Q: What does PBE+D3(BJ) give for ordered Mo0.5W0.5S2 (space group P-6m2) ((0001) biaxial strain, ε = +0.5%)?
A: The strain energy is 0.788 meV atom⁻¹ and the average of the two in-plane principal stresses (tension taken as positive) is 1.437 GPa.

Task: estimate the PET-OMAD-S (machine-learned potential) result for ordered PtGe0.125Si0.875 (space group Cm) ((010) biaxial strain, ε = -0.5%).
Answer: strain energy 0.495 meV atom⁻¹ and average of the two in-plane principal stresses (tension taken as positive) -1.033 GPa

Q: What does PET-OMat-S (machine-learned potential) give for ordered In0.2Ga0.8N (space group R3m) (biaxially strained by +3% in the (0001) plane, cell otherwise fixed)?
A: The strain energy is 24.52 meV atom⁻¹ and the average of the two in-plane principal stresses (tension taken as positive) is 9.728 GPa.

Q: What does PBE give for orthorhombic perovskite BaO3Ti ((001) biaxial strain, ε = -2.4%)?
A: The strain energy is 16.41 meV atom⁻¹ and the average of the two in-plane principal stresses (tension taken as positive) is -8.191 GPa.

Q: What does SevenNet-l3i5 (machine-learned potential) give for Br6K2Sn (space group P21/c) ((001) biaxial strain, ε = -1%) (remark: doubtful: it relaxed to a cell whose proportions differ from the given one's by over 8%)?
A: The strain energy is 0.130 meV atom⁻¹ and the average of the two in-plane principal stresses (tension taken as positive) is -0.056 GPa.

Q: What does SevenNet-l3i5 (machine-learned potential) give for CoRu (space group Pm) ((001) biaxial strain, ε = -0.75%)?
A: The strain energy is 1.859 meV atom⁻¹ and the average of the two in-plane principal stresses (tension taken as positive) is -3.300 GPa.

Q: What does GFN1-xTB (tight binding) give for ordered Sn0.25Si0.25Ge0.5 (space group P-4m2) (uniaxially strained by -1% along [100])?
A: The strain energy is 0.593 meV atom⁻¹ and the uniaxial stress (tension positive) is -0.741 GPa.

Q: What does r2SCAN give for ordered Si0.5Ge0.125Sn0.375 (space group Cm) (uniaxially strained by -2% along [100])?
A: The strain energy is 3.871 meV atom⁻¹ and the uniaxial stress (tension positive) is -2.397 GPa.

Q: What does PET-MAD-S 1.6+D3(BJ) (machine-learned potential) give for LuO3Y (space group R3c) (+1.5% strain along the [11-20] axis, no transverse cell relaxation)?
A: The strain energy is 2.599 meV atom⁻¹ and the uniaxial stress (tension positive) is 3.936 GPa.

Task: estimate the GFN1-xTB (tight binding) result for In3GaPAs3 (space group R3m) (+3% uniaxial strain along [11-20], other dimensions held).
Answer: strain energy 5.565 meV atom⁻¹ and uniaxial stress (tension positive) 2.259 GPa

Task: estimate the PET-OMat-S (machine-learned potential) result for CMg6NZn2 (space group P4/mmm) (biaxially strained by +1.6% in the (100) plane, cell otherwise fixed).
Answer: strain energy 4.042 meV atom⁻¹ and average of the two in-plane principal stresses (tension taken as positive) 2.350 GPa

Q: What does GFN1-xTB (tight binding) give for ordered Ge0.9Si0.1 (space group R3m) (+1.5% shear, axes [1-100] and [0001])?
A: The strain energy is 0.517 meV atom⁻¹ and the shear stress is 0.456 GPa.

Task: estimate the SevenNet-l3i5 (machine-learned potential) result for Ga2Al2GeO8 (space group Cm) (+2% uniaxial strain along [001]).
Answer: strain energy 3.073 meV atom⁻¹ and uniaxial stress (tension positive) 4.572 GPa

Task: estimate the MACE-MPA-0+D3(BJ) (machine-learned potential) result for gray selenium (Se) ((0001) biaxial strain, ε = +1%) (remark: doubtful: it relaxed to a cell whose proportions differ from the given one's by over 8%).
Answer: strain energy 0.435 meV atom⁻¹ and average of the two in-plane principal stresses (tension taken as positive) 0.239 GPa

Q: What does PBE give for In3PSb2 (space group I-4m2) ((001) biaxial strain, ε = +0.5%)?
A: The strain energy is 0.314 meV atom⁻¹ and the average of the two in-plane principal stresses (tension taken as positive) is 0.305 GPa.

Task: estimate the r2SCAN result for ordered Ba0.5Ca0.5TiO3 (space group P4/mmm) (biaxially strained by +4.5% in the (110) plane, cell otherwise fixed).
Answer: strain energy 59.12 meV atom⁻¹ and average of the two in-plane principal stresses (tension taken as positive) 16.04 GPa